Crystal, Space group, Functional, Result
Cu4NiZr, F-43m, PET-OMat-S (machine-learned potential), modulus of rigidity (Hill average) 50.75 GPa; Young's modulus (Voigt–Reuss–Hill average) 135.9 GPa; elastic stiffness c11 208.3 GPa; elastic stiffness c12 106.6 GPa; elastic stiffness c44 50.66 GPa; ν_VRH 0.339
Al6Hf2Ti3Zr, C2/m, PBEsol+DMFT, calculated energy band gap 0.00 eV